Computed values

Formula & Space group & Case & Functional & Remark & E_surf [J m-2] & measured \\
\hline
CoNiAl2 & P21 & (001) surface, 4.6 Å film & DFT (PBE) & doubtful: it includes the strain energy of another functional's geometry & 1.95 & - \\
L12 TiCo3(111) & - & 6.1-Å-thick slab & DFT (PBEsol) & - & 2.65 & - \\
hcp ruthenium metal(10-10) & - & 14.1-Å-thick slab & DFT (PBE) & - & 3.04 & - \\
SrZnAlSi2 (strontium zinc aluminum silicide) & P3m1 & (11-20) surface, 6.2-Å-thick slab & SevenNet-l3i5 (machine-learned potential) & - & 0.80 & - \\
Mg4AlSb (magnesium aluminum antimonide) & R-3m & (11-20) surface, 9.4-Å-thick slab & PET-MAD-S 1.6 (machine-learned potential) & - & 0.70 & - \\
ordered Zr0.5Hf0.5C(10-10) & R-3m & 3.8-Å-thick slab & DFT (PBEsol) & - & 3.02 & - \\
RuIr & R-3m & (11-20) surface, 5.4 Å film & rev-vdW-DF2 & doubtful: it includes the strain energy of another functional's geometry & 3.45 & - \\
intermetallic NiAu(001) & C2/m & 8.6-Å-thick slab & vdW-DF-C09 & doubtful: it includes the strain energy of another functional's geometry & 2.07 & - \\
β-NaFeO2-type lithium gallium sulfide(010) & - & 7.9-Å-thick slab & optB88-vdW & doubtful: it includes the strain energy of another functional's geometry & 0.63 & - \\
intermetallic NiAuSn2(10-10) & P-3m1 & 10.8-Å-thick slab & DFT (PBEsol) & doubtful: it includes the strain energy of another functional's geometry & 0.97 & - \\
Hg2Zn3SeTe4 & Imm2 & (010) surface, 4.3 Å film & PBE+D3 & doubtful: it includes the strain energy of another functional's geometry & 0.36 & - \\
LuSc2N3 (lutetium scandium nitride) & P-3m1 & (10-10) surface, 5.6-Å-thick slab & DFT (PBEsol) & - & 3.37 & - \\
ordered Cd0.5Zn0.5O(11-20) & P3m1 & 8.4-Å-thick slab & r2SCAN meta-GGA & - & 0.82 & - \\
NbVC & P3m1 & (11-20) surface, 7.5 Å film & DFT (PBEsol) & - & 3.35 & - \\
TaMoN (tantalum molybdenum nitride) & P4/nmm & (100) surface, 6.1-Å-thick slab & r2SCAN meta-GGA & doubtful: it includes the strain energy of another functional's geometry & 3.31 & - \\
B20 nickel monosilicide(001) & - & 6.8-Å-thick slab & DFT (PBE) & - & 0.87 & - \\
YTiSi (yttrium titanium silicide) & P4/nmm & (100) surface, 6.1-Å-thick slab & r2SCAN meta-GGA & doubtful: it includes the strain energy of another functional's geometry & 1.72 & - \\
ordered AlAs0.75Sb0.25(010) & Cm & 8.3-Å-thick slab & PET-OMAD-S+D3(BJ) (machine-learned potential) & - & 0.96 & - \\
tetrataenite (NiFe) & - & (110) surface, 8.7-Å-thick slab & DFT (PBEsol) & - & 2.76 & - \\
MgTiO3 (magnesium metatitanate) & C2/m & (100) surface, 19.0-Å-thick slab & DFT (PBE) & - & 0.25 & - \\
Pb2SSe & R-3m & (11-20) surface, 6.5 Å film & DFT (PBE) & - & 0.52 & - \\
cubic barium chloride(110) & - & 10.3-Å-thick slab & PET-OMAD-S (machine-learned potential) & - & 0.26 & - \\
ordered W0.8Mo0.2(010) & Fmmm & 6.7-Å-thick slab & PET-OMAD-S (machine-learned potential) & - & 3.44 & - \\
2H-barium manganite(11-20) & P63/mmc & 5.8-Å-thick slab & DFT (PBEsol) & not the ground state; doubtful: it includes the strain energy of another functional's geometry & 0.88 & - \\
Fe2PtPd & Pmmm & (110) surface, 4.3 Å film & DFT (PBEsol) & - & 1.99 & - \\
intermetallic TlIn(11-20) & R-3m & 8.7-Å-thick slab & LDA (VWN) & doubtful: it includes the strain energy of another functional's geometry & 0.49 & - \\
half-Heusler TiNiSi(110) & - & 3.9-Å-thick slab & PET-OMat-S (machine-learned potential) & - & 2.14 & - \\
PdNiGe2 (palladium nickel germanide) & Pmn21 & (100) surface, 3.5-Å-thick slab & PET-OMat-S (machine-learned potential) & - & 0.92 & - \\
C14 Laves phase TaCo2(10-10) & - & 8.3-Å-thick slab & PET-OMat-S (machine-learned potential) & - & 2.62 & - \\
SrFe2As2 (Sr-122) & I4/mmm & (100) surface, 7.9-Å-thick slab & DFT (PBE) & doubtful & 0.98 & - \\
Al1 B1 N2(11-20) & P3m1 & 10.0-Å-thick slab & PBEsol+D3(BJ) & doubtful: it includes the strain energy of another functional's geometry & 1.46 & - \\
bcc gold(111) & - & 17.8-Å-thick slab & PET-OMat-S (machine-learned potential) & - & 0.90 & Au (Fm-3m): mean surface energy 1.35 J/m² (solid-vapor interface) \\